First-principles data

| Compound | Case | Functional | Remark | Initial-state C 1s binding-energy shift caused by the defect (mean over 2 atoms 3.1 Å from the defect's centre, the highest in value of 3 sorts there) [eV] | Initial-state Si 2p binding-energy shift caused by the defect (one atom 3.1 Å from the defect's centre) [eV] |
|---|---|---|---|---|---|
| SiO2 on (1-100)-oriented SiC (4H polytype) | C vacancy (charge +2; 3.7 Å into the 4H-SiC from the interface; nearest its centre are Si at 2.0 Å, Si at 2.0 Å and Si at 2.0 Å) in a stack | PBEsol on HSE06 geometries | atoms' shifts narrowly missed their lab check; one small model of the interface | 1.19 | 0.97 |